{"formula": "excess bromine atom in a-Ru50Ta50", "case": "mean of the per-cell values", "xc": "r²SCAN on a learned potential's geometries", "remark": "the chain of hops may not join up in DFT; a learned potential made the glass", "mean hop length along the easiest endless path [Å]": 1.6}
{"formula": "excess carbon atom in a-Ti35Si22N43", "case": "mean of the per-cell values", "xc": "r²SCAN on a learned potential's geometries", "remark": "a learned potential made the glass", "mean hop length along the easiest endless path [Å]": 1.3}